{"formula": "gas-phase reaction Mo(MeCp)(CO)(NO) + Si(OH)(CH3)(OSiH3)2 → MoH(OSi(CH3)(OSiH3)2)(MeCp)(CO)(NO)", "case": "second reactant: a molecular model of a silanol beside a methyl; surface modeled: a low-k organosilicate", "xc": "PW6B95-D3(BJ)//ωB97X-D3(BJ)", "remark": "not checked against measurements; the path may end in a higher isomer of the product", "Δ_rH(298 K) [kJ mol⁻¹]": -125.6}